Task: estimate the PBE0-D3(BJ)//ωB97X-D3(BJ) result for the gas-phase dissociative electron attachment e⁻ + Hf(OMe)4(py) → Hf(OMe)4⁻ + pyridine (py: pyridine) (remark: not checked against measurements).
Answer: thermochemical onset at 0 K 1.32 eV

Q: What does PBE0-D3(BJ)//ωB97X-D3(BJ) give for the gas-phase dissociative ionization e⁻ + CoCp(CO)(CNMe) → CoCp(CNMe)⁺ + CO + 2 e⁻ (CNMe: methyl isocyanide) (remark: not checked against measurements; the double hybrid and the other functionals disagree)?
A: The thermochemical onset at 0 K is 7.40 eV.

Q: What does B2GP-PLYP-D3(BJ)//ωB97X-D3(BJ) give for the gas-phase dissociative electron attachment e⁻ + CoEt(CO)4 → CoEt(CO)3⁻ (rearranged) + CO (remark: not checked against measurements; the double hybrid and the other functionals disagree; spin-contaminated)?
A: The thermochemical onset at 0 K is 1.54 eV.

Task: estimate the PBE0-D3(BJ)//ωB97X-D3(BJ) result for the gas-phase dissociative ionization e⁻ + SbCl2(OiPr) → SbCl2⁺ + OiPr + 2 e⁻ (remark: not checked against measurements).
Answer: thermochemical onset at 0 K 11.37 eV

Task: estimate the r2SCAN-D4//ωB97X-D3(BJ) result for the gas-phase dissociative electron attachment e⁻ + PMe2(SiMe3) → PMe2⁻ + SiMe3 (remark: not checked against measurements).
Answer: thermochemical onset at 0 K 2.36 eV

Q: What does B2GP-PLYP-D3(BJ)//ωB97X-D3(BJ) give for the gas-phase dissociative ionization e⁻ + Zr(OMe)3(SMe) → Zr(OMe)3 + SMe⁺ (rearranged) + 2 e⁻ (remark: not checked against measurements)?
A: The thermochemical onset at 0 K is 11.62 eV.

Q: What does B2GP-PLYP-D3(BJ)//ωB97X-D3(BJ) give for the gas-phase dissociative ionization e⁻ + Cr(CO)4(CNMe) → Cr(CO)4⁺ + CNMe + 2 e⁻ (CNMe: methyl isocyanide) (remark: this method's mean absolute error is over its lab check's limit; a ground state's spin is unsure)?
A: The thermochemical onset at 0 K is 10.01 eV.

Task: estimate the CCSD(T)//ωB97X-D3(BJ) result for the Co(CO)2(NH3)⁺ + NO + 2e⁻ channel in electron ionization of gas-phase Co(CO)2(NO)(NH3) (remark: not checked against measurements; a large triples correction).
Answer: thermochemical onset at 0 K 8.20 eV